{"formula": "gallium aluminum phosphide Ga3AlP4", "sg": "P-43m, #215", "case": "Ba-on-Al substitution (Ba_Al), ordered compound, μi set to the pure elements", "xc": "HSE06", "remark": "not checked against measurements", "midgap formation energy [eV]": 3.02, "preferred defect charge q with the electron chemical potential at mid-gap [e]": -1, "defect formation energy of the +1 charge state for EF at the valence band edge [eV]": 2.90, "defect formation energy of the 0 charge state for EF at the valence band edge [eV]": 3.29, "defect formation energy of the -1 charge state for EF at the valence band edge [eV]": 4.17}
{"formula": "indium aluminum phosphide InAlP2", "sg": "P-4m2, #115", "case": "Sb-on-In substitution (Sb_In), chemical potentials referenced to the elemental phases", "xc": "r2SCAN with HSE06 band edges", "remark": "not checked against measurements", "midgap formation energy [eV]": 2.36, "preferred defect charge q with the electron chemical potential at mid-gap [e]": 1}
{"formula": "rhombohedral lanthanum aluminate", "case": "vanadium-on-Al substitution, chemical potentials referenced to the elemental phases", "xc": "r2SCAN with HSE06 band edges", "remark": "not checked against measurements", "midgap formation energy [eV]": 1.51, "preferred defect charge q with the electron chemical potential at mid-gap [e]": 1}
{"formula": "zinc blende gallium antimonide", "case": "Ba-on-Ga substitution (Ba_Ga), chemical potentials referenced to the elemental phases", "xc": "HSE06", "remark": "an unsure finite-size correction; not converged with the cell's size; not checked against measurements", "midgap formation energy [eV]": 1.16, "preferred defect charge q with the electron chemical potential at mid-gap [e]": -1, "defect formation energy of the +1 charge state for EF at the valence band edge [eV]": 1.14, "defect formation energy of the 0 charge state for EF at the valence band edge [eV]": 1.31, "defect formation energy of the -1 charge state for EF at the valence band edge [eV]": 1.59}
{"formula": "rhombohedral bismuth selenide", "case": "Pt at an interstitial site (Pt_i), chemical potentials referenced to the elemental phases", "xc": "rev-vdW-DF2 with HSE06 band edges", "remark": "a lower state may be missing; not checked against measurements", "midgap formation energy [eV]": 1.00, "preferred defect charge q with the electron chemical potential at mid-gap [e]": 2}
{"formula": "magnesium zinc oxide MgZnO2", "sg": "Pmc2_1, #26", "case": "Ce-on-Mg substitution (Ce_Mg), ordered compound, μi set to the pure elements", "xc": "r2SCAN with HSE06 band edges", "remark": "an unsure finite-size correction; not checked against measurements", "midgap formation energy [eV]": -1.80, "preferred defect charge q with the electron chemical potential at mid-gap [e]": 2}
{"formula": "cubic La2O3", "sg": "Ia-3", "case": "Pd on La's site, on the 8a site with 6 O neighbours at a mean 2.45 Å, with the pure elements as reservoirs", "xc": "rev-vdW-DF2 with HSE06 band edges", "remark": "not checked against measurements", "midgap formation energy [eV]": 9.02, "preferred defect charge q with the electron chemical potential at mid-gap [e]": -1}
{"formula": "Al4Sb3As", "sg": "P-43m, #215", "case": "Ge-on-Al substitution (Ge_Al), ordered compound, μi set to the pure elements", "xc": "HSE06", "remark": "a lower state may be missing; not checked against measurements", "midgap formation energy [eV]": 1.18, "preferred defect charge q with the electron chemical potential at mid-gap [e]": 1, "defect formation energy of the +1 charge state for EF at the valence band edge [eV]": 0.47, "defect formation energy of the 0 charge state for EF at the valence band edge [eV]": 1.67, "defect formation energy of the -1 charge state for EF at the valence band edge [eV]": 3.09}
{"formula": "alpha-niobium dioxide", "case": "F-on-O substitution (F_O), 16f position, 3-fold Nb coordination at mean distance 2.08 Å, μi set to the elemental phases", "xc": "HSE06", "remark": "a lower state may be missing; not checked against measurements", "midgap formation energy [eV]": -0.20, "preferred defect charge q with the electron chemical potential at mid-gap [e]": 1, "defect formation energy of the +1 charge state for EF at the valence band edge [eV]": -0.95, "defect formation energy of the 0 charge state for EF at the valence band edge [eV]": 0.21}
{"formula": "galena (PbS)", "sg": "Fm-3m", "case": "Cr on Pb's site, with the pure elements as reservoirs", "xc": "rev-vdW-DF2 with HSE06 band edges", "remark": "not checked against measurements", "midgap formation energy [eV]": 0.64, "preferred defect charge q with the electron chemical potential at mid-gap [e]": 1}
{"formula": "ZrSiO4", "sg": "I41/amd", "case": "Mo on Si's site, with the pure elements as reservoirs", "xc": "HSE06", "remark": "a hybrid suits this metal reservoir poorly; not checked against measurements", "midgap formation energy [eV]": 5.08, "preferred defect charge q with the electron chemical potential at mid-gap [e]": 1, "defect formation energy of the +2 charge state for EF at the valence band edge [eV]": -1.02, "defect formation energy of the +1 charge state for EF at the valence band edge [eV]": 1.85, "defect formation energy of the 0 charge state for EF at the valence band edge [eV]": 5.50, "defect formation energy of the -1 charge state for EF at the valence band edge [eV]": 10.50}
{"formula": "wurtzite cadmium selenide", "sg": "P6_3mc, #186", "case": "Ir-on-Cd substitution (Ir_Cd), chemical potentials referenced to the elemental phases", "xc": "rev-vdW-DF2 with HSE06 band edges", "remark": "not checked against measurements", "midgap formation energy [eV]": 3.39, "preferred defect charge q with the electron chemical potential at mid-gap [e]": 1}
{"formula": "bixbyite In2O3", "sg": "Ia-3", "case": "Ca on In's site, on the 24d site with 6 O neighbours at a mean 2.19 Å, with the pure elements as reservoirs", "xc": "HSE06", "remark": "not checked against measurements", "midgap formation energy [eV]": -0.98, "preferred defect charge q with the electron chemical potential at mid-gap [e]": -1, "defect formation energy of the +1 charge state for EF at the valence band edge [eV]": -1.66, "defect formation energy of the -1 charge state for EF at the valence band edge [eV]": 0.32}
{"formula": "indium aluminum phosphide InAl3P4", "sg": "P-43m, #215", "case": "Cr-on-In substitution (Cr_In), ordered compound, μi set to the pure elements", "xc": "r2SCAN with HSE06 band edges", "remark": "not checked against measurements", "midgap formation energy [eV]": 1.20, "preferred defect charge q with the electron chemical potential at mid-gap [e]": 0.00}
{"formula": "alpha-quartz GeO2", "sg": "P3121", "case": "interstitial Ar, with the pure elements as reservoirs", "xc": "HSE06", "remark": "a lower state may be missing; not checked against measurements", "midgap formation energy [eV]": 3.01, "preferred defect charge q with the electron chemical potential at mid-gap [e]": 0.00, "defect formation energy of the 0 charge state for EF at the valence band edge [eV]": 3.01}
{"formula": "orthorhombic antimony trisulfide", "case": "Na at an interstitial site (Na_i), chemical potentials referenced to the elemental phases", "xc": "HSE06", "remark": "a lower state may be missing; not checked against measurements", "midgap formation energy [eV]": -1.10, "preferred defect charge q with the electron chemical potential at mid-gap [e]": 1, "defect formation energy of the +1 charge state for EF at the valence band edge [eV]": -2.02}
{"formula": "cubic boron arsenide", "sg": "F-43m, #216", "case": "Ba-on-B substitution (Ba_B), chemical potentials referenced to the elemental phases", "xc": "rev-vdW-DF2 with HSE06 band edges", "remark": "not converged with the cell's size; not checked against measurements", "midgap formation energy [eV]": 6.83, "preferred defect charge q with the electron chemical potential at mid-gap [e]": 0.00}
{"formula": "indium aluminum arsenide In3AlAs4", "sg": "P-43m, #215", "case": "Rh-on-In substitution (Rh_In), ordered compound, μi set to the pure elements", "xc": "r2SCAN+rVV10 with HSE06 band edges", "remark": "not checked against measurements", "midgap formation energy [eV]": 1.89, "preferred defect charge q with the electron chemical potential at mid-gap [e]": 0.00}
{"formula": "magnesium zinc selenide MgZnSe2", "sg": "P-4m2, #115", "case": "Co at an interstitial site (Co_i), ordered compound, μi set to the pure elements", "xc": "r2SCAN+rVV10 with HSE06 band edges", "remark": "a lower state may be missing; not checked against measurements", "midgap formation energy [eV]": 1.70, "preferred defect charge q with the electron chemical potential at mid-gap [e]": 1}
{"formula": "Zn4SeS3", "sg": "P-43m", "case": "C on Zn's site, an ordered alloy, with the pure elements as reservoirs", "xc": "rev-vdW-DF2 with HSE06 band edges", "remark": "not checked against measurements", "midgap formation energy [eV]": 6.04, "preferred defect charge q with the electron chemical potential at mid-gap [e]": 0.00}
{"formula": "fluorite ceria", "case": "B-on-O substitution (B_O), chemical potentials referenced to the elemental phases", "xc": "r2SCAN with HSE06 band edges", "remark": "an unsure finite-size correction; not checked against measurements", "midgap formation energy [eV]": -1.03, "preferred defect charge q with the electron chemical potential at mid-gap [e]": 5}
{"formula": "cubic perovskite strontium titanate", "case": "C-on-O substitution (C_O), chemical potentials referenced to the elemental phases", "xc": "r2SCAN with HSE06 band edges", "remark": "an unsure finite-size correction; not checked against measurements", "midgap formation energy [eV]": 2.58, "preferred defect charge q with the electron chemical potential at mid-gap [e]": 6}
{"formula": "rhombohedral barium titanate", "sg": "R3m, #160", "case": "Mo-on-Ba substitution (Mo_Ba), chemical potentials referenced to the elemental phases", "xc": "rev-vdW-DF2 with HSE06 band edges", "remark": "not checked against measurements", "midgap formation energy [eV]": 4.46, "preferred defect charge q with the electron chemical potential at mid-gap [e]": 4}
{"formula": "magnesium zinc selenide MgZn7Se8", "sg": "F-43m, #216", "case": "C at an interstitial site (C_i), ordered compound, μi set to the pure elements", "xc": "HSE06", "remark": "a lower state may be missing; not checked against measurements", "midgap formation energy [eV]": 5.73, "preferred defect charge q with the electron chemical potential at mid-gap [e]": 0.00, "defect formation energy of the +3 charge state for EF at the valence band edge [eV]": 3.92, "defect formation energy of the +2 charge state for EF at the valence band edge [eV]": 4.10, "defect formation energy of the +1 charge state for EF at the valence band edge [eV]": 4.68, "defect formation energy of the 0 charge state for EF at the valence band edge [eV]": 5.73}